Simulation summary

Within r2SCAN molecular dynamics, the recoil ejection of ZnF from the surface of rearranged form of amorphous InGaZnO4 with OH, then modified (added HF: 5.2 per nm²) (kick along the outward normal to the group ZnF as a whole with ligands that it shared with its neighbours, which has 3 Zn-O, 1 Zn-F and 1 F-Zn bonds to the surface and whose Zn lies 3.80 Å below the highest atom, 1.16 nm² cell at 0 K) (remark: not checked against measurements; a learned potential made the glass) is found to have an estimated residual outward kinetic energy of ZnF2(OH2) after escape, for a recoil energy of 11.58 eV of 0.42 eV and an estimated residual outward kinetic energy of ZnF2(OH2) after escape, for a recoil energy of 12.22 eV of 0.77 eV.